{"formula": "gas-phase dissociative ionization e⁻ + SiH(OMe)2 → Si(OMe)2 + H⁺ + 2 e⁻", "xc": "PBE0-D3(BJ)//ωB97X-D3(BJ)", "remark": "not checked against measurements", "thermodynamic threshold energy at 0 K [eV]": 15.41}
{"formula": "Ga-Zn-O in the amorphous phase (Ga:Zn at. ratio 5:1)", "case": "O atom (bonded to 3 Ga; 2.89 Å from the defect) at an O vacancy holding one H (charge -1; as H on metal; the missing O was bonded to 3 Ga; nearest metals Ga at 1.5 Å, Ga at 1.7 Å, Ga at 1.9 Å, Ga at 3.3 Å and Ga at 3.5 Å)", "xc": "LAK on r2SCAN geometries", "remark": "such values missed their lab check; a learned potential made the glass; metals trap two of the electrons, and in HSE06 such forms are almost never as stable as charge +1", "¹⁷O NMR quadrupolar coupling parameter C_Q [MHz]": 4.53}
{"formula": "m-ZrO₂ (111) slab in vacuum (P21/c, 6 cation layers)", "case": "uncovered surfaces", "xc": "r2SCAN+rVV10", "remark": "not checked against measurements", "ECoN in cation layer 1 from the surface (mean of both sides)": 5.5, "ECoN in cation layer 2 from the surface (mean of both sides)": 6.7, "ECoN in cation layer 3 from the surface (mean of both sides)": 6.7}
{"formula": "(0001)-oriented α-quartz SiO₂ taken from a bare surface of siloxane bridges to a loading of 3.5 adsorbed HF per nm²", "case": "surface unit cell of 1.44 nm²", "xc": "r2SCAN+rVV10", "remark": "a rebuilt layer, which a real surface needn't reach; from a provisional projection", "arithmetic mean of the F-Si ICOHP over added F atoms bonded to 1 Si [eV]": -8.84, "ICOBI-derived mean bond order of F–Si bonds formed by added F having 1 Si in the first coordination shell": 0.65}
{"formula": "gas-phase reaction Mg(iBu)2 → Mg(iBu) + iBu", "xc": "r2SCAN-D4//PBE0-D3(BJ)", "remark": "not checked against measurements", "BDE at 298 K [kJ/mol]": 218.9}
{"formula": "gas-phase dissociative ionization e⁻ + ZnHMe → ZnH + CH3⁺ + 2 e⁻", "xc": "PBE0-D3(BJ)//ωB97X-D3(BJ)", "remark": "not checked against measurements", "thermodynamic threshold energy at 0 K [eV]": 13.01}
{"formula": "gaseous GaI3", "case": "name: gallium triiodide", "xc": "binary-encounter-Bethe (BEB) theory on Hartree-Fock orbitals with an ωB97M-V threshold", "remark": "not checked against measurements", "total EI cross section (10 eV) [Å²]": 0.0708, "total EI cross section (12 eV) [Å²]": 1.55, "total EI cross section (15 eV) [Å²]": 5.09, "total EI cross section (20 eV) [Å²]": 9.79, "total EI cross section (30 eV) [Å²]": 14.8, "total EI cross section (50 eV) [Å²]": 17.6}
{"formula": "gaseous HfCl", "case": "name: hafnium monochloride", "xc": "CCSD(T)//ωB97X-D3(BJ)", "remark": "not checked against measurements; includes a large, rough spin-orbit shift", "ionisation energy (vertical) [eV]": 7.19, "adiabatic ionization energy (AIE) [eV]": 7.07, "EA (adiabatic) [eV]": 0.38, "vertical electron detachment energy of the anion [eV]": 0.49}
{"formula": "single germanium vacancy near the boundary between SiO₂ and (001) Si₀.₇₅Ge₀.₂₅ pseudomorphically strained to silicon", "case": "in the Si₀.₇₅Ge₀.₂₅, 7.7 Å away from interface 1, site bonded to 1 germanium and 3 silicon atoms", "xc": "HISS", "remark": "one site in one model; not converged with the cell's size; the same calculation in HSE06 missed its lab check", "ε(0/-1) − E_VBM, Si₀.₇₅Ge₀.₂₅ [eV]": 0.49, "ε(-1/-2) − E_VBM, Si₀.₇₅Ge₀.₂₅ [eV]": 1.01}
{"formula": "substrate-free ultrathin film of anatase-type TiO₂ (parent space group I41/amd, (112) orientation, 6 cation layers)", "case": "peroxo groups on both surfaces from 1 additional O per 29 Å² on each", "xc": "r2SCAN+rVV10", "remark": "not checked against measurements", "mean cation q_Bader (cation layer 1 from the surface, two-face average) [e]": 2.24, "mean cation q_Bader (cation layer 2 from the surface, two-face average) [e]": 2.35, "mean cation q_Bader (cation layer 3 from the surface, two-face average) [e]": 2.35}
{"formula": "atomic zinc adsorbed as a layer on Rh(111)", "case": "1.01 nm² surface supercell", "xc": "RPBE//rev-vdW-DF2", "remark": "not checked against measurements", "ΔE_ads per adsorbate (mean, 1.0 nm^-2, negative = exothermic) [eV]": -1.21, "ΔE_ads per adsorbate (mean, 15.9 nm^-2, negative = exothermic) [eV]": -1.46, "ΔE_ads per adsorbate (mean, 18.9 nm^-2, negative = exothermic) [eV]": -1.13}
{"formula": "InGaZnO₄ in the amorphous state", "case": "In atom (bonded to 5 O; 2.76 Å from the defect) at an O vacancy holding one H (charge -1; as H on metal; the missing O was bonded to 2 In and 1 Ga; nearest metals Ga at 2.1 Å, Ga at 2.3 Å, In at 2.6 Å, In at 2.8 Å and In at 3.5 Å)", "xc": "HSE06 on r2SCAN geometries", "remark": "such values missed their lab check, which had only other elements; a learned potential made the glass; it may ionize in a larger cell; metals trap two of the electrons, and in HSE06 such forms are almost never as stable as charge +1", "indium-115 quadrupolar coupling C_Q [MHz]": 326}